First-principles data

## ZnBe<sub>3</sub>SeTe<sub>3</sub> (space group R3m)
PET-OMAD-S (machine-learned potential) results
volume: 22.2 Å³ per atom

## SnThTl<sub>2</sub>S<sub>4</sub> (space group P2/m)
r2SCAN meta-GGA results
lowest optical phonon at the zone centre (negative if imaginary): 23.84 cm⁻¹

## CuPt<sub>5</sub> (space group P4/mmm)
r2SCAN meta-GGA results
formation energy: -0.06 eV per atom

## Ge4SSe7 (space group P3m1), on the lattice of Sn4SSe7
DFT-LDA results
density of states within about 0.4 eV of the Fermi level: 0.551 states/eV per atom

## CBiO<sub>3</sub> (space group R-3m)
rVV10 results
calculated smallest direct gap: 1.640 eV

## CuTa<sub>5</sub> (space group C2/m)
PET-OMat-S (machine-learned potential) results
bulk modulus: 185 GPa

## NiSrSi (space group P4/nmm), (001) biaxial strain, ε = -0.5%
HSE06 hybrid DFT results
calculated band gap: 0.00 eV

## AlZn<sub>2</sub>RbS<sub>4</sub> (space group I-42m)
vdW-DF-cx results
electron effective mass: 0.19 electron masses

## Na<sub>2</sub>KP (space group Pmmn), (001) biaxial strain, ε = +1.5%
PET-OMAD-S (machine-learned potential) results
energy relative to the unstrained cell: 1.286 meV/atom
mean in-plane stress, positive in tension: 0.501 GPa

## Au<sub>9</sub>VNb<sub>2</sub> (space group P-3m1)
DFT-LDA results
magnetic moment: 0.58 μB per atom

## In<sub>2</sub>Sc<sub>2</sub>S (space group R-3m), -0.5% uniaxial strain parallel to [11-20]
r2SCAN meta-GGA results
lowest optical phonon at the zone centre (negative if imaginary): 51.08 cm⁻¹

## Al<sub>2</sub>Ga<sub>2</sub>Te<sub>3</sub>SSe<sub>2</sub> (space group P1)
HSE06 hybrid DFT results
formation energy: -0.65 eV per atom

## In<sub>4</sub>Rb<sub>2</sub>IClBr<sub>4</sub> (space group Cmmm)
DFT-LDA results
electron effective mass: 0.32 electron masses

## PtHf<sub>2</sub>S<sub>6</sub> (space group P-3m1), +2% uniaxial strain parallel to [11-20]
HSE06+D3 results
lowest optical phonon at the zone centre (negative if imaginary): 15.71 cm⁻¹

## GaAlNAs (space group P3m1), at 9 GPa
DFT (PBEsol) results
density of states within about 0.2 eV of the Fermi level: 0.142 states/eV per atom
Drude plasma energy (mean over directions): 2.809 eV
Drude plasma energy (in the basal plane): 3.065 eV
Drude plasma energy (along c): 2.209 eV
resistivity times mean free path, ρλ (mean over directions): 38.57 10⁻¹⁶ Ω m²
resistivity times mean free path, ρλ (in the basal plane): 31.08 10⁻¹⁶ Ω m²

## FeB-type HfSi (space group Pnma), applied [010]–[100] shear of +3.38%
PET-MAD-S 1.6 (machine-learned potential) results
lowest optical phonon at the zone centre (negative if imaginary): 106.9 cm⁻¹